Simulation summary

Q: What does PBE+D3(BJ)-ATM give for vanadium monosulfide [Cmcm, No. 63]?
A: The DOS near EF (about ±0.4 eV) is 0.743 states/eV per atom.

Task: estimate the PBE result for Ca4ZrO6 [R-3c].
Answer: theoretical Eg^dir 3.611 eV

Q: What does PBE give for Hf₃Ge₂ [P4/mbm, No. 127]?
A: The DOS near EF (about ±0.2 eV) is 0.695 states/eV per atom.

Q: What does HSE06 give for Ca₂VN₃ [C2/c, No. 15] (+0.75% biaxial strain parallel to (001))?
A: The theoretical Eg^dir is 2.870 eV.